Relaxed structures from a DFT study of interstitial P in MgZn7Se8 (F-43m)

They can include metastable forms and reference structures, such as a clean host or a free molecule. Learned potentials proposed many of the starting structures, and made any amorphous part.

A periodic cell (Mg4PSe32Zn28, charge +2, atomic moments summing to 0.6 μB), relaxed in r2SCAN:
65
Lattice="0 11.4043 0 -11.4043 0 0 0 0 11.4043" pbc="T T T"
Mg -5.623 5.676 0.027
Se -7.55 4.481 1.254
Se -4.015 1.394 1.448
Se -1.307 4.308 1.394
Se -10.013 7.231 1.384
Se -1.448 9.943 1.428
Se -7.094 9.984 1.439
Se -9.933 1.439 1.451
Se -4.199 7.164 1.49
P -4.534 3.506 2.15
Zn -11.347 2.867 2.839
Zn -6.743 2.944 2.806
Zn -2.648 5.822 2.806
Zn -0.006 8.596 2.837
Zn -8.62 11.313 2.825
Zn -8.734 5.872 2.916
Zn -5.662 8.567 2.851
Zn -2.673 11.3 2.994
Se -1.289 1.399 4.288
Se -4.042 4.229 4.261
Se -9.937 4.256 4.271
Se -7.113 7.144 4.251
Se -1.385 7.213 4.283
Se -9.967 9.937 4.295
Se -4.205 9.933 4.256
Se -7.303 1.357 4.35
Mg -11.365 5.728 5.742
Zn -8.519 8.559 5.732
Zn -2.821 8.555 5.735
Zn -11.335 11.363 5.747
Mg -5.624 11.396 5.719
Zn -2.679 2.707 5.769
Zn -8.626 2.876 5.8
Zn -5.813 5.809 5.792
Se -7.097 4.263 7.131
Se -1.459 4.267 7.148
Se -4.253 7.115 7.122
Se -1.39 9.965 7.138
Se -9.965 1.407 7.177
Se -4.197 1.458 7.174
Se -9.892 7.174 7.178
Se -7.115 9.96 7.157
Zn -0.002 2.876 8.504
Zn -5.665 2.843 8.551
Zn -8.501 5.739 8.565
Zn -2.829 5.705 8.572
Zn -11.367 8.55 8.561
Zn -5.674 8.574 8.562
Zn -8.513 11.384 8.568
Zn -2.818 11.371 8.55
Se -1.376 1.421 9.884
Se -4.196 4.209 9.943
Se -10.011 4.321 9.887
Se -9.896 9.934 9.938
Se -7.111 1.459 9.989
Se -1.413 7.145 9.96
Se -7.081 7.154 9.959
Se -4.249 10.004 10.008
Zn -8.718 2.81 11.264
Zn -2.637 2.892 11.278
Zn -11.357 5.76 11.353
Zn -2.834 8.533 11.395
Zn -8.5 8.554 11.37
Mg -11.364 11.372 11.385
Zn -5.772 11.365 11.354

A periodic cell (Mg4PSe32Zn28, charge +2, atomic moments summing to 0.6 μB), relaxed in r2SCAN with forces of up to 0.13 eV/Å left:
65
Lattice="0 11.4043 0 -11.4043 0 0 0 0 11.4043" pbc="T T T"
Zn -8.545 2.883 0.018
Zn -5.77 0.129 0.126
Mg -11.335 11.388 0.137
Zn -3.004 2.967 0.175
Zn -2.805 8.433 0.174
Se -1.396 4.295 1.408
Se -9.955 7.13 1.397
Se -7.123 9.975 1.409
Se -4.301 1.449 1.527
Se -9.913 1.503 1.484
Se -7.169 4.277 1.462
Se -4.289 7.129 1.507
Se -1.44 9.925 1.555
Zn -8.518 0.022 2.826
Zn -2.849 5.665 2.824
Zn -11.377 2.891 2.859
Zn -5.746 2.911 2.893
Zn -8.556 5.722 2.864
Zn -11.339 8.51 2.88
Zn -5.741 8.551 2.872
Zn -2.843 11.401 2.896
Se -7.199 1.502 4.234
Se -1.421 7.081 4.18
Se -4.263 9.941 4.234
Se -9.888 9.959 4.23
Se -1.402 1.453 4.253
Se -9.94 4.271 4.256
Se -4.281 4.312 4.272
Se -7.129 7.13 4.298
Zn -11.288 0.041 5.549
Zn -2.894 8.417 5.524
Mg -5.763 0.01 5.625
Zn -2.822 2.907 5.622
Zn -8.571 2.879 5.71
Mg -11.39 5.701 5.734
Zn -5.724 5.693 5.71
Zn -8.53 8.546 5.727
Se -1.251 9.786 6.782
Se -4.316 1.552 7.043
Se -9.964 1.392 7.119
Se -7.118 4.264 7.139
Se -4.233 7.106 7.107
Se -1.473 4.227 7.176
Se -9.916 7.157 7.182
Se -7.144 9.98 7.169
Zn -2.829 11.307 7.628
Zn -5.768 8.443 8.395
Zn -11.323 2.889 8.451
Zn -5.739 2.882 8.622
Zn -8.53 5.687 8.557
Zn -2.837 5.693 8.581
Zn -11.371 8.526 8.573
Zn -8.542 11.403 8.584
P -2.096 10.754 9.813
Se -7.146 7.202 9.936
Se -9.969 9.98 9.943
Se -7.133 1.44 9.996
Se -9.986 4.264 9.973
Se -4.25 4.259 9.955
Se -1.44 7.151 9.982
Se -1.528 1.55 10.117
Se -4.259 10.052 10.127
Zn -11.389 5.726 11.385
Mg -5.725 5.718 11.397
Zn -8.571 8.577 11.387

A periodic cell (Mg4PSe32Zn28, charge +1), relaxed in r2SCAN:
65
Lattice="0 11.4043 0 -11.4043 0 0 0 0 11.4043" pbc="T T T"
Zn -2.893 2.846 0.025
Mg -5.612 5.811 0.01
Se -4.063 0.98 1.205
Se -1.466 4.303 1.434
Se -7.314 4.533 1.448
Se -10.009 7.127 1.387
Se -4.196 7.329 1.441
Se -1.343 9.907 1.401
Se -7.175 9.968 1.383
Se -9.946 1.495 1.481
P -5.151 4 2.174
Zn -5.651 1.893 2.732
Zn -0.03 2.888 2.845
Zn -2.743 5.926 2.803
Zn -11.362 8.552 2.826
Zn -5.715 8.621 2.83
Zn -8.638 11.326 2.819
Zn -2.709 11.222 2.882
Zn -8.677 5.881 2.989
Se -1.46 1.447 4.242
Se -9.962 4.259 4.248
Se -7.252 1.297 4.306
Se -4.279 4.59 4.271
Se -1.38 7.234 4.283
Se -7.165 7.255 4.293
Se -4.225 9.93 4.265
Se -10.031 9.991 4.287
Zn -0.03 0.039 5.702
Zn -2.888 2.836 5.669
Zn -8.567 2.893 5.698
Mg -11.403 5.709 5.736
Zn -8.609 8.621 5.744
Zn -2.83 8.562 5.734
Zn -5.825 5.855 5.763
Mg -5.692 11.334 5.758
Se -9.981 1.454 7.105
Se -4.281 1.499 7.135
Se -1.511 4.244 7.12
Se -7.148 4.307 7.111
Se -4.263 7.128 7.123
Se -1.424 10.017 7.125
Se -9.957 7.181 7.182
Se -7.194 9.956 7.203
Zn -2.846 0.049 8.52
Zn -5.728 2.884 8.542
Zn -0.02 2.866 8.52
Zn -5.724 8.52 8.509
Zn -8.582 0.035 8.562
Zn -8.573 5.722 8.572
Zn -2.877 5.675 8.561
Zn -0.022 8.58 8.554
Se -4.252 9.93 9.842
Se -1.463 1.499 9.92
Se -1.433 7.115 9.944
Se -7.152 7.165 9.928
Se -9.952 9.964 9.932
Se -7.117 1.443 9.99
Se -4.271 4.235 9.953
Se -9.982 4.274 9.98
Zn -5.742 11.227 11.248
Zn -2.806 8.616 11.333
Mg -11.383 0.059 11.368
Zn -8.578 2.821 11.395
Zn -0.037 5.686 11.382
Zn -8.58 8.531 11.362

A periodic cell (Mg4PSe32Zn28, charge +1), relaxed in r2SCAN:
65
Lattice="0 11.4043 0 -11.4043 0 0 0 0 11.4043" pbc="T T T"
Zn -8.495 2.827 0.032
Zn -2.841 2.815 0.003
Mg -5.67 5.692 0
Zn -2.87 8.551 0.029
Mg -11.37 11.395 0.003
Zn -5.688 11.373 0.02
Se -10.018 7.153 1.318
Se -1.358 4.228 1.36
Se -1.462 9.956 1.441
Se -9.894 1.435 1.455
Se -4.274 1.436 1.45
Se -7.131 4.263 1.495
Se -4.214 7.121 1.48
Se -7.062 9.941 1.45
Zn -8.734 5.645 2.72
Zn -2.638 5.743 2.746
Zn -11.391 2.797 2.817
Zn -11.351 8.599 2.798
Zn -8.49 11.388 2.827
Zn -2.868 11.371 2.844
Zn -5.698 2.856 2.881
Zn -5.672 8.449 2.943
Se -7.574 7.305 4.096
Se -1.42 1.397 4.244
Se -9.971 4.19 4.226
Se -1.325 7.191 4.213
Se -10.02 10.078 4.244
Se -7.132 1.466 4.263
Se -3.936 4.215 4.254
Se -4.217 9.917 4.269
P -4.64 6.291 5.086
Zn -0.012 0.035 5.696
Zn -8.652 2.745 5.685
Mg -11.354 5.702 5.698
Zn -6.707 5.7 5.675
Zn -2.655 8.649 5.659
Mg -5.668 11.398 5.703
Zn -2.687 2.742 5.826
Zn -8.734 8.683 5.754
Se -7.136 9.913 7.133
Se -9.975 1.354 7.162
Se -4.219 1.448 7.178
Se -1.342 4.208 7.195
Se -3.955 7.134 7.171
Se -9.972 7.177 7.207
Se -1.364 10.037 7.162
Se -7.349 4.138 7.26
Zn -5.709 8.519 8.53
Zn -11.349 2.79 8.603
Zn -5.666 2.819 8.572
Zn -11.4 8.584 8.595
Zn -8.501 11.37 8.572
Zn -2.846 11.382 8.586
Zn -2.695 5.581 8.656
Zn -8.655 5.714 8.652
Se -4.224 4.219 9.944
Se -7.132 7.133 9.928
Se -7.09 1.405 9.992
Se -1.45 1.431 9.961
Se -9.973 4.232 10.043
Se -1.419 7.155 10.001
Se -9.901 9.944 9.958
Se -4.279 9.937 9.96
Zn -0.009 5.699 11.365
Zn -8.497 8.57 11.403

A periodic cell (Mg4PSe32Zn28, atomic moments summing to 0.6 μB), relaxed in r2SCAN with forces of up to 0.20 eV/Å left:
65
Lattice="0 11.4043 0 -11.4043 0 0 0 0 11.4043" pbc="T T T"
Zn -8.591 2.818 0.01
Zn -0.014 5.647 0.033
Mg -5.701 5.683 0.013
Zn -8.413 8.445 0.128
Se -10.025 1.412 1.391
Se -4.304 1.428 1.39
Se -7.196 4.232 1.438
Se -1.463 4.25 1.415
Se -9.989 7.095 1.433
Se -4.241 7.177 1.417
Se -1.462 9.963 1.411
Se -7.112 9.993 1.452
Zn -5.74 2.834 2.817
Zn -0.024 2.821 2.803
Zn -2.88 5.698 2.81
Zn -5.739 8.52 2.808
Zn -0.031 8.551 2.811
Zn -8.635 11.389 2.814
Zn -2.888 11.397 2.808
Zn -8.581 5.668 2.853
Se -4.343 9.952 4.145
Se -7.227 1.454 4.177
Se -1.482 1.458 4.237
Se -9.981 4.21 4.2
Se -4.322 4.298 4.213
Se -7.158 7.121 4.243
Se -1.473 7.139 4.197
Se -10.039 9.969 4.268
Mg -5.759 0.015 5.647
Zn -2.948 8.481 5.569
Zn -0.029 0.056 5.661
Zn -8.545 2.881 5.662
Zn -2.921 2.888 5.666
Zn -5.73 5.706 5.667
Mg -0.032 5.665 5.661
Zn -8.58 8.555 5.676
P -2.156 10.336 6.672
Se -9.935 1.492 7.091
Se -4.474 1.654 7.083
Se -1.487 4.23 7.128
Se -7.149 4.303 7.087
Se -9.849 7.007 7.099
Se -4.301 7.106 7.098
Se -7.178 9.929 7.126
Se -0.37 10.213 7.926
Zn -3.125 0.172 8.433
Zn -0.035 2.829 8.53
Zn -2.87 5.682 8.517
Zn -5.728 8.533 8.53
Zn -8.56 11.382 8.531
Zn -5.815 2.947 8.593
Zn -8.529 5.612 8.582
Zn -11.023 8.151 8.815
Se -1.567 1.473 9.879
Se -4.263 4.264 9.934
Se -7.141 7.11 9.935
Se -4.308 9.99 9.931
Se -7.161 1.429 9.97
Se -10.011 4.243 9.98
Se -1.428 7.064 9.998
Se -9.719 9.868 10.116
Mg -0.042 11.356 11.237
Zn -2.885 2.853 11.375
Zn -2.852 8.584 11.365
Zn -5.729 11.396 11.378

A periodic cell (Mg4PSe32Zn28, atomic moments summing to 0.5 μB), relaxed in r2SCAN with forces of up to 0.25 eV/Å left:
65
Lattice="0 11.4043 0 -11.4043 0 0 0 0 11.4043" pbc="T T T"
Zn -2.864 2.815 0.032
Mg -5.72 5.675 0.015
Zn -8.526 8.554 0.045
Zn -3.233 8.663 0.04
Mg -0.031 11.329 0.02
Zn -5.811 0.104 0.077
Zn -8.583 2.805 0.055
Zn -11.133 5.454 0.206
Se -1.575 9.903 1.443
Se -9.996 1.422 1.487
Se -4.291 1.431 1.479
Se -7.182 4.211 1.483
Se -1.438 4.258 1.46
Se -7.143 9.996 1.488
Se -9.844 7.104 1.582
Se -4.358 7.138 1.562
Zn -0.066 8.516 2.819
Zn -5.73 2.839 2.883
Zn -0.034 2.806 2.892
Zn -2.881 5.699 2.882
Zn -5.749 8.573 2.944
Zn -8.604 11.389 2.893
Zn -2.866 11.377 2.876
Zn -8.496 5.64 2.957
Se -7.197 1.45 4.258
Se -1.454 1.391 4.305
Se -9.975 4.208 4.267
Se -4.294 4.256 4.292
Se -7.152 7.126 4.318
Se -1.49 7.147 4.267
Se -4.24 9.936 4.291
Se -10.056 9.958 4.273
Mg -5.713 0.005 5.699
Zn -8.594 2.821 5.722
Zn -2.88 2.818 5.704
Zn -5.774 5.661 5.674
Mg -0.024 5.687 5.71
Zn -8.597 8.558 5.674
Zn -0.058 11.357 5.736
Zn -2.889 8.508 5.758
Se -10.021 1.403 7.12
Se -7.156 4.242 7.13
Se -9.911 7.117 7.134
Se -4.421 7.105 7.069
Se -7.211 9.964 7.112
Se -4.257 1.445 7.169
Se -1.465 4.193 7.159
Se -1.437 9.925 7.208
Zn -3.009 5.526 8.426
Zn -8.494 0.084 8.516
Zn -5.79 8.579 8.529
Zn -11.146 8.667 8.498
Zn -5.735 2.817 8.552
Zn -0.037 2.783 8.579
Zn -8.55 5.671 8.581
Zn -2.899 11.383 8.597
P -2.446 7.306 9.723
Se -1.484 1.418 9.979
Se -7.16 1.48 10.001
Se -9.943 4.172 9.963
Se -4.3 4.154 9.975
Se -7.175 7.149 9.961
Se -9.783 10.078 9.965
Se -4.508 10.139 9.971
Se -0.435 7.466 10.526

A periodic cell (Mg4PSe32Zn28, charge +1), relaxed in r2SCAN with forces of up to 0.11 eV/Å left:
65
Lattice="0 11.4043 0 -11.4043 0 0 0 0 11.4043" pbc="T T T"
Mg -11.359 0.073 0.043
Zn -11.382 5.614 0.061
Se -1.885 4.469 1.219
Se -9.592 1.433 1.434
Se -4.302 1.391 1.388
Se -7.029 4.28 1.394
Se -9.962 7.116 1.429
Se -4.289 7.292 1.417
Se -7.15 9.977 1.383
Se -1.42 9.984 1.452
P -10.355 3.477 2.216
Zn -5.662 2.858 2.826
Zn -1.014 2.883 2.821
Zn -8.347 5.824 2.769
Zn -11.394 8.551 2.822
Zn -5.732 8.616 2.828
Zn -2.948 11.312 2.812
Zn -3.035 5.85 2.886
Zn -8.411 11.299 2.988
Se -1.433 7.133 4.206
Se -7.038 1.421 4.27
Se -9.586 4.253 4.263
Se -4.313 4.304 4.298
Se -7.076 7.205 4.296
Se -4.239 9.883 4.255
Se -9.977 9.966 4.277
Se -1.646 1.303 4.391
Mg -11.359 5.646 5.617
Zn -5.707 5.739 5.729
Zn -8.563 8.545 5.73
Zn -2.809 8.519 5.703
Zn -11.378 11.374 5.707
Zn -8.407 2.695 5.805
Zn -2.953 2.884 5.779
Mg -5.631 11.345 5.751
Se -9.983 1.404 7.118
Se -1.424 4.24 7.109
Se -7.151 4.311 7.119
Se -9.967 7.134 7.127
Se -4.243 7.132 7.125
Se -1.409 9.971 7.124
Se -4.234 1.434 7.211
Se -7.164 9.928 7.169
Zn -11.396 2.859 8.527
Zn -5.733 2.86 8.472
Zn -2.791 5.724 8.523
Zn -5.69 8.536 8.542
Zn -8.567 11.37 8.545
Zn -8.585 5.723 8.558
Zn -0.005 8.531 8.552
Zn -2.809 11.388 8.581
Se -4.293 4.272 9.799
Se -7.066 1.384 9.882
Se -7.179 7.176 9.923
Se -1.43 1.485 9.959
Se -9.962 4.249 9.966
Se -1.381 7.107 9.992
Se -9.972 9.965 9.953
Se -4.254 9.965 9.958
Zn -3.035 2.805 11.239
Zn -8.348 2.904 11.252
Mg -5.624 5.765 11.329
Zn -8.587 8.542 11.374
Zn -2.794 8.577 11.372
Zn -5.704 11.368 11.365

A periodic cell (Mg8PSe64Zn56, charge -1), relaxed in r2SCAN:
129
Lattice="-11.4043 0 11.4043 0 11.4043 11.4043 -11.4043 11.4043 0" pbc="T T T"
Zn -8.525 8.527 0.018
Mg -11.331 11.368 0.063
Zn -11.386 8.626 2.828
Zn -2.859 5.697 2.856
Zn -5.714 8.522 2.864
Zn -11.402 14.264 2.86
Se -4.296 4.276 4.278
Se -7.163 7.108 4.286
Se -9.968 10.01 4.28
Se -12.853 12.845 4.27
Zn -2.867 2.861 5.706
Zn -5.728 5.698 5.704
Zn -8.648 8.493 5.718
Zn -2.847 8.533 5.724
Zn -11.425 11.418 5.695
Mg -5.716 11.358 5.705
Mg -11.401 17.101 5.711
Se -10.113 7.059 7.049
Se -7.154 4.277 7.132
Se -4.299 7.121 7.137
Se -7.224 9.915 7.138
Se -12.86 9.992 7.108
Se -9.991 12.854 7.11
Se -15.671 12.881 7.162
Se -12.88 15.66 7.162
Zn -8.652 5.723 8.484
Zn -17.052 8.532 8.542
Zn -11.433 8.521 8.502
Zn -5.748 8.555 8.541
Zn -14.262 11.419 8.545
Zn -8.584 11.407 8.532
Zn -11.413 14.269 8.549
Zn -5.718 2.872 8.567
Zn -2.867 5.716 8.566
Zn -2.818 11.337 8.624
Zn -19.886 11.364 8.603
Zn -11.378 19.93 8.58
Zn -11.143 2.672 8.863
Se -7.237 7.163 9.89
Se -9.994 9.942 9.899
Se -12.876 12.882 9.94
Se -7.172 12.861 9.946
Se -12.849 7.115 9.969
Se -15.664 9.978 9.983
Se -4.336 9.997 9.956
Se -18.497 12.824 10.018
Se -15.663 15.661 9.957
Se -9.987 15.699 9.966
Se -12.834 18.534 9.982
Se -9.857 4.295 10.108
Zn -2.831 8.652 11.318
Zn -11.421 5.702 11.398
Mg -5.766 5.723 11.369
Zn -14.252 8.539 11.4
Zn -8.592 8.571 11.368
Zn -17.072 11.388 11.433
Mg -11.425 11.405 11.386
Zn -5.746 11.452 11.375
Zn -2.851 14.24 11.411
Zn -14.259 14.276 11.425
Zn -8.593 14.264 11.403
Zn -11.414 17.105 11.42
Mg -5.714 17.086 11.418
Zn -19.877 14.248 11.49
Se -15.761 18.78 12.652
Se -12.839 4.268 12.836
Se -10.004 7.145 12.812
Se -7.203 10.05 12.778
Se -4.316 12.842 12.83
Se -12.871 15.726 12.844
Se -9.978 18.536 12.835
Se -12.878 21.389 12.849
Se -15.653 7.143 12.867
Se -12.861 9.93 12.857
Se -18.518 9.965 12.851
Se -15.648 12.807 12.854
Se -21.316 12.866 12.907
Se -10.018 12.903 12.859
Se -7.201 15.648 12.872
Se -18.553 15.67 12.899
Zn -14.414 17.32 14.048
Zn -8.568 5.736 14.243
Zn -5.764 8.642 14.2
Zn -2.882 11.416 14.247
Zn -8.604 11.46 14.232
Zn -11.413 8.55 14.261
Zn -19.908 11.421 14.297
Zn -14.244 11.365 14.281
Zn -17.005 14.292 14.303
Zn -11.481 14.286 14.309
Zn -5.737 14.266 14.259
Zn -8.613 17.087 14.284
P -16.03 16.146 15.226
Se -12.9 18.687 15.515
Se -21.348 15.656 15.649
Se -18.655 18.688 15.628
Se -15.692 21.378 15.635
Se -12.866 7.146 15.657
Se -15.649 9.903 15.662
Se -9.977 9.982 15.662
Se -12.751 12.686 15.725
Se -18.516 12.882 15.662
Se -7.199 12.88 15.651
Se -10.015 15.655 15.694
Se -14.378 15.889 16.705
Zn -17.186 17.196 16.932
Mg -11.8 16.937 17.023
Zn -8.599 8.612 17.136
Mg -5.731 11.426 17.107
Zn -19.932 14.274 17.099
Zn -8.593 14.266 17.124
Zn -14.286 19.954 17.076
Zn -11.336 11.329 17.159
Zn -13.858 13.828 17.587
Se -18.498 15.713 18.491
Se -15.689 18.513 18.521
Se -12.814 9.935 18.567
Se -9.908 12.764 18.593
Se -21.344 18.554 18.575
Se -18.534 21.337 18.582
Se -15.676 12.724 18.672
Se -12.552 15.48 18.999
Zn -17.102 14.282 19.937
Zn -14.236 17.019 19.92
Zn -19.921 17.102 19.95
Se -15.658 15.626 21.365
Se -18.542 18.558 21.354
Se -21.318 21.321 21.373
Se -12.84 12.773 21.456

A periodic cell (Mg8PSe64Zn56, charge +1), relaxed in r2SCAN:
129
Lattice="-11.4043 0 11.4043 0 11.4043 11.4043 -11.4043 11.4043 0" pbc="T T T"
Zn -8.545 5.711 2.84
Zn -5.713 2.867 2.859
Se -12.8 12.727 4.177
Se -4.245 4.27 4.295
Se -7.083 7.117 4.296
Se -9.965 9.949 4.255
Zn -14.324 14.024 5.545
Zn -8.538 2.879 5.685
Zn -5.676 5.665 5.715
Zn -8.559 8.537 5.695
Zn -14.256 8.556 5.7
Zn -11.389 11.377 5.689
Mg -0.166 5.742 5.871
Se -12.667 15.101 6.968
Se -4.293 7.424 7.101
Se -7.146 9.932 7.137
Se -12.823 9.971 7.123
Se -9.877 12.726 7.102
Se -7.105 4.285 7.15
Se -9.942 7.158 7.157
Se -15.689 12.789 7.153
P -2.239 6.68 7.933
Zn -8.542 0.022 8.526
Zn -5.809 2.718 8.528
Zn -14.223 16.006 8.519
Zn -11.4 2.872 8.554
Zn -14.254 5.711 8.551
Zn -8.565 5.713 8.558
Zn -17.11 8.555 8.554
Zn -11.4 8.554 8.553
Zn -14.254 11.371 8.555
Zn -8.501 11.358 8.572
Zn -11.246 14.025 8.624
Zn -5.784 8.674 8.68
Se -9.919 9.921 9.947
Se -9.976 4.291 9.982
Se -12.829 7.135 9.976
Se -7.155 7.155 9.959
Se -15.685 9.968 9.986
Se -4.298 10.077 9.999
Se -18.581 12.792 10.018
Se -12.848 12.785 9.992
Se -7.138 12.851 9.977
Se -9.992 15.672 9.951
Se -12.805 18.823 9.992
Se -15.788 15.376 10.089
Mg -11.401 0.048 11.424
Zn -14.255 2.874 11.409
Zn -8.571 2.873 11.426
Mg -17.1 5.701 11.399
Zn -11.41 5.717 11.407
Mg -5.709 5.705 11.416
Zn -8.555 8.545 11.434
Zn -19.945 8.562 11.394
Zn -14.252 8.554 11.407
Mg -11.368 11.345 11.441
Zn -17.109 11.383 11.412
Zn -5.739 11.467 11.445
Zn -8.555 14.265 11.415
Zn -11.416 17.066 11.38
Zn -2.975 8.67 11.475
Zn -14.223 14.123 11.511
Se -12.83 4.289 12.838
Se -9.977 7.121 12.842
Se -18.546 9.972 12.84
Se -7.132 9.986 12.838
Se -4.275 12.856 12.845
Se -12.847 15.688 12.813
Se -10.001 18.522 12.784
Se -12.846 21.339 12.844
Se -15.65 7.161 12.862
Se -12.859 9.923 12.884
Se -15.713 12.795 12.88
Se -21.354 12.896 12.894
Se -9.942 12.867 12.86
Se -18.581 15.667 12.879
Se -7.159 15.657 12.861
Se -15.657 18.561 12.859
Zn -14.246 5.721 14.244
Zn -17.101 8.557 14.235
Zn -14.223 11.423 14.244
Zn -2.87 11.362 14.206
Zn -11.381 14.278 14.243
Zn -11.387 2.907 14.288
Zn -11.388 8.543 14.266
Zn -5.725 8.547 14.26
Zn -19.959 11.422 14.259
Zn -8.553 11.415 14.262
Zn -17.127 14.278 14.273
Zn -19.994 17.096 14.297
Zn -14.259 17.118 14.269
Zn -11.408 19.944 14.251
Se -15.685 10.025 15.59
Se -9.935 15.672 15.639
Se -12.859 18.564 15.647
Se -15.649 21.331 15.627
Se -12.881 7.18 15.654
Se -9.973 9.986 15.681
Se -18.593 12.896 15.653
Se -12.821 12.868 15.658
Se -7.155 12.872 15.652
Se -21.429 15.732 15.73
Se -15.682 15.694 15.68
Se -18.54 18.529 15.684
Zn -14.194 8.749 16.976
Zn -8.56 8.544 17.097
Mg -5.737 11.35 17.078
Mg -17.123 11.446 17.101
Zn -11.361 11.479 17.07
Zn -19.988 14.308 17.092
Zn -14.254 14.273 17.102
Zn -17.109 17.122 17.115
Mg -11.407 17.103 17.109
Se -12.8 10.085 18.504
Se -9.954 12.873 18.528
Se -18.538 15.691 18.535
Se -15.679 18.542 18.534
Se -15.653 12.885 18.556
Se -12.864 15.652 18.566
Se -21.355 18.583 18.586
Se -18.583 21.332 18.566
Zn -11.276 8.745 19.897
Zn -14.244 11.469 19.947
Zn -17.108 14.273 19.955
Zn -19.944 17.123 19.952
Se -15.645 15.654 21.346
Se -12.857 12.888 21.358
Se -18.564 18.566 21.357
Se -21.298 21.434 21.384

A periodic cell (Mg8PSe64Zn56, charge +3), relaxed in r2SCAN:
129
Lattice="-11.4043 0 11.4043 0 11.4043 11.4043 -11.4043 11.4043 0" pbc="T T T"
Zn -2.962 2.958 0.08
P -0.816 0.965 0.97
Zn -5.742 2.885 2.887
Zn -0.026 2.931 2.931
Zn -8.534 5.684 2.874
Zn -2.876 5.738 2.873
Zn -11.264 8.504 2.909
Zn -5.689 8.543 2.86
Zn -8.52 11.265 2.886
Zn -2.96 0.079 2.958
Se -4.271 4.279 4.282
Se -7.129 7.133 4.283
Se -9.981 9.983 4.33
Se -12.828 12.837 4.317
Zn -8.534 2.874 5.684
Zn -2.877 2.873 5.738
Zn -5.718 5.69 5.69
Mg -0.038 5.665 5.669
Zn -8.536 8.532 5.734
Zn -2.879 8.526 5.683
Zn -14.235 8.552 5.721
Mg -17.114 11.403 5.72
Zn -8.557 14.235 5.712
Zn -11.417 11.413 5.763
Se -7.128 4.28 7.136
Se -4.284 7.125 7.127
Se -12.838 9.977 7.145
Se -9.977 12.838 7.144
Se -9.957 7.162 7.164
Se -7.162 9.964 7.168
Se -15.65 12.858 7.167
Se -12.859 15.648 7.18
Zn -3.087 11.286 8.29
Zn -11.266 2.904 8.508
Zn -5.69 2.859 8.543
Zn -8.536 5.733 8.533
Zn -2.879 5.684 8.525
Zn -5.753 8.511 8.512
Zn -14.237 5.724 8.55
Zn -17.089 8.55 8.551
Zn -11.401 8.563 8.561
Zn -14.262 11.411 8.569
Zn -8.572 11.405 8.567
Zn -11.408 14.25 8.576
Zn -5.735 14.268 8.584
Zn -8.492 17.051 8.565
Se -9.95 9.948 9.95
Se -12.864 12.859 9.95
Se -9.984 4.327 9.985
Se -12.839 7.144 9.978
Se -7.161 7.165 9.966
Se -15.685 9.976 9.977
Se -4.277 9.989 9.986
Se -18.529 12.801 9.952
Se -7.141 12.836 9.983
Se -15.646 15.657 9.958
Se -9.976 15.687 9.974
Se -12.77 18.585 9.95
Mg -1.132 10.098 10.106
Zn -8.518 2.888 11.262
Zn -3.097 8.284 11.27
Mg -17.116 5.718 11.408
Zn -11.418 5.765 11.412
Zn -14.263 8.57 11.41
Zn -8.571 8.567 11.404
Zn -17.094 11.402 11.402
Mg -11.411 11.403 11.406
Zn -5.763 11.451 11.449
Zn -14.255 14.242 11.395
Zn -8.572 14.267 11.424
Mg -17.158 17.055 11.413
Zn -11.377 17.082 11.435
Zn -8.562 19.939 11.382
Se -12.827 4.313 12.838
Se -9.978 7.144 12.84
Se -18.53 9.948 12.804
Se -7.141 9.983 12.835
Se -21.42 12.784 12.784
Se -15.679 12.823 12.825
Se -4.313 12.847 12.85
Se -12.822 15.666 12.819
Se -9.952 18.519 12.824
Se -12.754 21.498 12.778
Se -15.65 7.166 12.859
Se -12.865 9.947 12.862
Se -9.949 12.858 12.861
Se -18.622 15.587 12.861
Se -7.162 15.653 12.859
Se -15.683 18.515 12.912
Zn -8.557 5.715 14.234
Zn -14.256 11.398 14.243
Zn -17.102 14.236 14.233
Zn -11.409 8.576 14.252
Zn -5.733 8.587 14.264
Zn -8.571 11.424 14.267
Zn -11.384 14.252 14.253
Zn -14.21 17.062 14.268
Se -18.621 12.86 15.588
Se -18.502 18.507 15.65
Se -12.856 18.596 15.61
Se -12.859 7.176 15.652
Se -15.647 9.957 15.66
Se -9.977 9.973 15.689
Se -12.824 12.818 15.67
Se -7.162 12.856 15.658
Se -21.321 15.651 15.651
Se -15.679 15.667 15.665
Se -9.955 15.654 15.656
Se -15.651 21.33 15.662
Zn -8.491 8.565 17.047
Mg -17.159 11.41 17.057
Zn -11.378 11.435 17.081
Zn -14.213 14.274 17.059
Zn -17.081 17.106 17.101
Mg -11.419 17.107 17.113
Se -21.23 18.44 18.441
Se -9.953 12.82 18.522
Se -15.686 12.914 18.515
Se -18.504 15.652 18.506
Se -15.665 18.524 18.524
Se -12.773 9.946 18.589
Se -12.858 15.607 18.601
Se -18.566 21.329 18.568
Zn -22.482 19.834 19.828
Zn -8.56 11.383 19.938
Se -15.653 15.662 21.331
Se -18.565 18.566 21.333
Se -21.389 21.366 21.368
Se -12.749 12.771 21.501
